Simulation summary

crystal & system & theory & remark & E$_{ads}$ before reaction (negative = bound) [eV] & energy of reaction ΔE$_r$ (reactants and products both separated) [eV] & ΔE$_{rxn}$ from separated reactants to products still adsorbed on the surface [eV] & gaseous product desorption energy [eV] \\
\hline
(101) face of α-cristobalite (SiO$_2$) bearing 4.9 single silanols (≡Si–OH) per square nanometre & reaction O-InMe2* + N2O → O-InMe(OMe)* + N2 (oxidant's insertion; following O-H* + InMe3 → O-InMe2* + CH4; the grafted In is bonded to one O and one OH of the surface), in-plane supercell area of 1.63 nm² & HSE06-D3(BJ)//r2SCAN+rVV10 & not checked against measurements & -0.24 & -2.71 & -2.88 & 0.17 \\